Calculated properties

The initial uptake of Mo(CO)6 after the inhibitor pyrrole (100 Pa; a layer with a one-molecule gap in each cell wherever it stays) on bare W(110) versus amorphous Si3N4 with 4.3 NH2 and 4.3 NH per nm² (precursor at 10 Pa) was studied in transition-state theory on optB88-vdW//r²SCAN+rVV10 (no better than guessing on published processes) (remark: r2SCAN+rVV10 missed its lab check on sticking probabilities; first steps on ideal surfaces, not a film's selectivity; one patch of a glass that a learned potential made; the limits are for a further step that takes 1 s or no time; the slab has a lower form; this approach missed its lab check on selectivity; uptake on Si3N4 is rough; uptake on W(110) is rough), where its lower bound on the uptake rate on W(110) relative to that on Si₃N₄ at 350 °C, as log10 equals 0.9 and its upper bound on log10 of the uptake-rate ratio, W(110) to Si₃N₄, at 350 °C equals 3.4.